{"compound": "monoclinic Al2InGaTe2Se2", "space_group": "No. 5", "method": "LDA", "remark": "doubtful: it includes the strain energy of another functional's geometry", "formation energy referenced to the C2 phases of In3GaTe2Se2 and Al3GaTe2Se2 [meV/atom]": -53.10}